First-principles data

oxygen vacancy near the a-HfO₂/a-SiO₂ interface (at a depth of 0.3 Å in amorphous HfO₂ from interface 1, with 1 Hf and 1 Si nearest neighbors) was studied in HSE (remark: one site in one model; a metastable level; a lower structure may be missing; this method missed its lab check), where its (+2/+1) charge transition level above the VBM of amorphous HfO₂ equals 3.99 eV, its EC − Et (+2/+1, a-HfO₂) equals 1.56 eV, its (+2/+1) charge transition level above the VBM of amorphous SiO₂ equals 4.83 eV and its EC − Et (+2/+1, a-SiO₂) equals 2.65 eV.
Within TASK, oxygen vacancy near the a-HfO₂/a-Al₂O₃ interface (site in the amorphous Al₂O₃ film, 5.1 Å off interface 2, CN = 3 (Al)) (remark: one site in one model; not converged with the cell's size; a lower structure may be missing; the same calculation in HSE06 missed its lab check) is found to have a (+2/0) charge transition level above the VBM of amorphous HfO₂ of 3.04 eV.